Simulation summary

orthorhombic hafnium dioxide (Pca2$_{1}$, no. 29), pair made of Ti on the Hf site and a H interstitial defect, in its lowest form at each charge
functional: HSE
remark: the supercell may bias an open shell's anisotropy; not checked against measurements
hydrostatic strain-induced shift in formation energy for charge state q = -2 at ΔV/V = -1.5%, with E$_{F}$ at the valence band maximum: 63 meV
hydrostatic strain-induced shift in formation energy for charge state q = -2 at ΔV/V = +1.5%, with E$_{F}$ at the valence band maximum: -66 meV
strain-induced shift in formation energy under -2% in-plane biaxial strain on (001), q = -2, E$_{F}$ = E$_{VBM}$: -70 meV
strain-induced shift in formation energy under +2% in-plane biaxial strain on (001), q = -2, E$_{F}$ = E$_{VBM}$: -65 meV
ΔE^f (q = -2, E$_{F}$ = E$_{v}$, σ ∥ [100], ε = -1%): -61 meV
ΔE^f (q = -2, E$_{F}$ = E$_{v}$, σ ∥ [100], ε = +1%): 46 meV

bixbyite In2O3 (Ia-3), N on O's site next to Zn on In's site, in its lowest form at each charge
functional: HSE
remark: not checked against measurements
hydrostatic strain-induced shift in formation energy for charge state q = +4 at ΔV/V = -1.5%, with E$_{F}$ at the valence band maximum: 263 meV
hydrostatic strain-induced shift in formation energy for charge state q = +4 at ΔV/V = +1.5%, with E$_{F}$ at the valence band maximum: -272 meV
strain-induced change in formation energy of the defect in charge state +4 with the Fermi level at the valence band maximum, most favourable orientation, (001) biaxial strain of -2%: 368 meV
strain-induced change in formation energy of the defect in charge state +4 with the Fermi level at the valence band maximum, most favourable orientation, (001) biaxial strain of +2%: -344 meV
formation energy at -1% strain under [110] uniaxial stress relative to the unstrained crystal, charge state +4, energetically most favourable orientation, Fermi level at the valence band maximum: 37 meV
formation energy at +1% strain under [110] uniaxial stress relative to the unstrained crystal, charge state +4, energetically most favourable orientation, Fermi level at the valence band maximum: -89 meV

alpha-quartz silicon dioxide, pair made of B on the Si site and Hf on the Si site, in its lowest form at each charge
functional: HSE
remark: not checked against measurements
hydrostatic strain-induced shift in formation energy for charge state q = -1 at ΔV/V = -1.5%, with E$_{F}$ at the valence band maximum: 28 meV
hydrostatic strain-induced shift in formation energy for charge state q = -1 at ΔV/V = +1.5%, with E$_{F}$ at the valence band maximum: -30 meV
strain-induced shift in formation energy under -2% in-plane biaxial strain on (001), q = -1, E$_{F}$ = E$_{VBM}$: 93 meV
strain-induced shift in formation energy under +2% in-plane biaxial strain on (001), q = -1, E$_{F}$ = E$_{VBM}$: -101 meV
formation energy at -1% strain under [100] uniaxial stress relative to the unstrained crystal, charge state -1, energetically most favourable orientation, Fermi level at the valence band maximum: -35 meV
formation energy at +1% strain under [100] uniaxial stress relative to the unstrained crystal, charge state -1, energetically most favourable orientation, Fermi level at the valence band maximum: -77 meV

4H-carborundum (P6$_{3}$mc, no. 186), pair made of a Si-site vacancy and a F interstitial defect, in its lowest form at each charge
functional: HSE
remark: the spin is unsure; not checked against measurements
hydrostatic strain-induced shift in formation energy for charge state q = -1 at ΔV/V = -1.5%, with E$_{F}$ at the valence band maximum: 153 meV
hydrostatic strain-induced shift in formation energy for charge state q = -1 at ΔV/V = +1.5%, with E$_{F}$ at the valence band maximum: -158 meV
strain-induced shift in formation energy under -2% in-plane biaxial strain on (001), q = -1, E$_{F}$ = E$_{VBM}$: 288 meV
strain-induced shift in formation energy under +2% in-plane biaxial strain on (001), q = -1, E$_{F}$ = E$_{VBM}$: -546 meV
formation energy at -1% strain under [100] uniaxial stress relative to the unstrained crystal, charge state -1, energetically most favourable orientation, Fermi level at the valence band maximum: -25 meV
formation energy at +1% strain under [100] uniaxial stress relative to the unstrained crystal, charge state -1, energetically most favourable orientation, Fermi level at the valence band maximum: -142 meV